Calculated properties

| formula | symmetry | case | method | remark | result |
|---|---|---|---|---|---|
| Mo3Au2N2 | P-3m1 | - | r2SCAN | - | formation energy -0.2 eV per atom |
| CrC16S7F48 | No. 1 | - | DD-r²SCANH | - | excess of the least direct gap over the band gap by DD-r2SCANH 0.00 eV |
| osmium(III) chloride | No. 193 | - | r²SCAN+rVV10 | the magnetic order is undecided | largest atomic moment 0.11 μB; magnetisation 0.03 T; size of the spin polarisation at Fermi level 34 %; lead of parallel spins over the best other order 1 meV per magnetic atom |
| Ba11Ca6MgB12N24 | No. 8 | - | HSE06 | - | calculated band gap 3.3 eV |
| CaBiMgO2(AsO4) | No. 62 | - | r2SCAN | - | volume 14 Å³ per atom |
| CsTh2Te3 | No. 123 | - | r2SCAN | - | volume 33 Å³ per atom |
| Ga3CrO6 | No. 38 | - | r²SCAN+U | - | volume 10 Å³ per atom |
| dicobalt nitride | No. 60 | - | r2SCAN | - | largest atomic moment 1.11 μB; magnetisation 0.00 T; size of the spin polarisation at Fermi level 0.00 %; lead of parallel spins over the best other order -26 meV per magnetic atom |
| Ac2AsSe | No. 227 | - | r2SCAN | - | density 7.76 g/cm³; energy above competing phases -16 meV/atom; cohesive energy 5.14 eV/atom; states at Fermi level 0.34 per eV per atom |
| LaSc3TaCN4 | No. 12 | - | r2SCAN | - | density 6.72 g/cm³; energy above competing phases 131 meV/atom; cohesive energy 6.70 eV/atom; states at Fermi level 0.15 per eV per atom |
| PtSb32O47 | No. 1 | - | r²SCANh | - | calculated band gap with spin-orbit coupling 2.28 eV; density 5.81 g/cm³; energy above competing phases 42 meV/atom |
| AlB2-type YB2 | P6/mmm | - | r²SCAN+rVV10 | - | bulk modulus 170 GPa |
| (110)-oriented V2Si2O8(OH)2·H2O surface | No. 18 | - | r²SCAN+U+rVV10 | - | surface energy 0.6 J/m² |
| (101)-oriented SmNiSn surface | No. 62 | - | r2SCAN | on (101), nearest to Ni and Sm | energy of CH4's fragments side by side in r2SCAN 0.03 eV |
| Ba4CuNiTi2O12 | Cm | - | r2SCAN | - | density 6.07 g/cm³; energy above competing phases 32 meV/atom; cohesive energy 5.58 eV/atom |
| K5TlBi4S10 | No. 166 | - | r²SCAN+rVV10 | - | shear modulus 23 GPa; Young's modulus 58 GPa |
| RuPt2Au2 | R-3m | - | r2SCAN | - | magnetic moment 0.0 μB per atom |
| Sr4PtTi3O12 | No. 123 | NM calculation | r2SCAN | - | formation energy -3.0 eV per atom |
| Ba3NF3 | No. 148 | - | r²SCAN+rVV10 | - | density 5.05 g/cm³; energy above competing phases 90 meV/atom; cohesive energy 4.90 eV/atom |
| (001)-oriented FeOsAl4 surface | No. 141 | NM calculation | r2SCAN | - | work function 2.9 eV |
| Sc2TiO5 | P21/c | - | r2SCAN | - | bulk modulus 168 GPa |
| PaCN | C2/m | - | r2SCAN | - | formation energy -1.2 eV per atom |
| CsSc3S4 | R-3m | - | r²SCAN+rVV10 | - | shear modulus 41 GPa; Young's modulus 104 GPa |
| (010)-oriented CaReO4 surface | No. 63 | - | r2SCAN | - | surface energy 0.6 J/m² |
| Pt2InS3 | No. 164 | - | HSE06 | - | volume 21 Å³ per atom |
| Ti6N7 | Cm | - | r2SCAN | - | bulk modulus 256 GPa |
| CsHf8Nb8Si16Sb9Te7 | Cm | - | r²SCAN+rVV10 | - | bulk modulus 44 GPa |
| HfTa2C3 | No. 164 | - | r2SCAN | - | volume 12 Å³ per atom |
| LiBaSr6Zn2Ti2N9 | P4/nmm | - | HSE06 | - | calculated band gap 0.0 eV |
| Zr3O3N2 | No. 36 | - | r2SCAN | - | density 5.09 g/cm³; energy above competing phases -12 meV/atom; cohesive energy 7.31 eV/atom |
| Ni2PtTe2 | P21/m | - | r2SCAN | - | calculated band gap 0.0 eV |
| Mg2Ti3O8 | No. 212 | - | HSE06 | - | calculated least direct gap 5.27 eV |